Formula; Space group; Case; Theory; Share of the lattice thermal conductivity that is tunnelling between modes at 300 K by the Boltzmann equation in r2SCAN, with one element's mass changed [%]; Share of the heat-carrying phonons' scattering that is by four-phonon collisions at 300 K by the Boltzmann equation in r2SCAN, with one element's mass changed [%]; Free path beyond which half of the heat is carried at 300 K by the Boltzmann equation in r2SCAN, with one element's mass changed [nm]; Lattice thermal conductivity along a at 300 K by the Boltzmann equation in r2SCAN, with one element's mass changed [W/(m K)]; Lattice thermal conductivity along b at 300 K by the Boltzmann equation in r2SCAN, with one element's mass changed [W/(m K)]; Lattice thermal conductivity along c at 300 K by the Boltzmann equation in r2SCAN, with one element's mass changed [W/(m K)]
AlSb; F-43m; temperature: 300, mass of: Al, mass: 69.7; Boltzmann equation in r2SCAN+rVV10, with Al's mass set to 69.7; 0.44; 29.0; 1169.1; 52.94; 52.94; 52.94
Ca2TiSnSi2O10; P-1; temperature: 300, mass of: Sn, mass: 300.0; Boltzmann equation in r2SCAN, with Sn's mass set to 300; 19.00; 19.0; 22.2; 2.58; 2.75; 2.38
ordered Mg0.75Zn0.25S; P-43m; temperature: 300, grain: 20, mass of: Mg, mass: 65.4; Boltzmann equation in r2SCAN, with Mg's mass set to 65.4; 1.41; 14.3; 229.2; 24.53; 24.53; 24.53
Ga4HgSb4Te; R3m; temperature: 300, grain: 20, mass of: Hg, mass: 69.7; Boltzmann equation in r2SCAN, with Hg's mass set to 69.7; 2.76; 26.3; 30.5; 5.62; 5.62; 2.36
CdInSbTe; R3m; temperature: 300, mass of: Cd, mass: 300.0; Boltzmann equation in r2SCAN+rVV10, with Cd's mass set to 300; 0.79; 26.3; 75.1; 4.61; 4.61; 3.36
CdCu2GeS2Te2; C2; temperature: 300, mass of: S, mass: 127.6; Boltzmann equation in r2SCAN, with S's mass set to 127.6; 2.33; 13.7; 85.5; 3.73; 3.74; 4.06
BaCaMgSb2; Cmc2_1; temperature: 300, mass of: Sb, mass: 74.9; Boltzmann equation in r2SCAN+rVV10, with Sb's mass set to 74.9; 3.96; 7.0; 26.9; 2.55; 1.79; 1.77
Ca3N3Sn; R-3; temperature: 300, mass of: Sn, mass: 72.6; Boltzmann equation in r2SCAN, with Sn's mass set to 72.6; 9.25; 6.6; 51.7; 4.78; 4.78; 3.52
Zn2SnSiSb4; I-4; temperature: 300, mass of: Zn, mass: 121.8; Boltzmann equation in r2SCAN, with Zn's mass set to 121.8; 0.72; 9.9; 209.2; 8.68; 8.68; 7.67
Cd2MgS3; Cmc2_1; temperature: 300, grain: 20, mass of: Mg, mass: 112.4; Boltzmann equation in r2SCAN, with Mg's mass set to 112.4; 0.98; 26.4; 147.9; 11.01; 11.71; 12.68
MgHgTe2; I-42d; temperature: 300, mass of: Mg, mass: 200.6; Boltzmann equation in r2SCAN+rVV10, with Mg's mass set to 200.6; 9.00; 39.0; 21.7; 0.91; 0.91; 0.96
Cu3PSe2S2; Pmn21; temperature: 300, mass of: Se, mass: 127.6; Boltzmann equation in r2SCAN, with Se's mass set to 127.6; 4.42; 11.7; 93.4; 2.67; 2.26; 2.99
As3Cd2SbSi2; C2; temperature: 300, mass of: Cd, mass: 65.4; Boltzmann equation in r2SCAN, with Cd's mass set to 65.4; 1.09; 14.5; 160.6; 7.19; 7.35; 8.16
AsBePSn; Cc; temperature: 300, mass of: As, mass: 31.0; Boltzmann equation in r2SCAN, with As's mass set to 31; 0.22; 5.6; 382.7; 27.45; 29.06; 27.36
chalcopyrite-type P2SiZn; -; temperature: 300, mass of: Si, mass: 72.6; Boltzmann equation in r2SCAN, with Si's mass set to 72.6; 0.42; 7.4; 540.0; 41.47; 41.47; 42.43
orthorhombic GeS; -; temperature: 300, mass of: S, mass: 79.0; Boltzmann equation in r2SCAN+D4, with S's mass set to 79; 2.00; 11.0; 20.4; 1.51; 10.12; 4.00